| Formula | Space group | Method | Remark | Hole mass (harmonic mean over directions) [m_e] |
|---|---|---|---|---|
| rhombohedral CsLuSTe | R3m, No. 160 | WC | - | 0.337 |
| TaIrSi | F-43m | r²SCAN | - | 0.676 |
| trigonal Ba3ZrSn2O9 | P-3m1, No. 164 | vdW-DF3-opt1 | - | 1.119 |
| monoclinic AgAl2S3I | Cm, No. 8 | GGA-PBEsol | doubtful | 1.032 |
| trigonal B4NP3 | P3m1, No. 156 | LDA | - | 0.357 |
| monoclinic Be2Cd2SeS3 | Pm, No. 6 | GLLB-SC | - | 0.564 |
| orthorhombic ScIn2AlN4 | Cmmm, No. 65 | OFR2 | doubtful | 0.600 |
| monoclinic Zn4Se2STe | Pm, No. 6 | rVV10+U | - | 0.237 |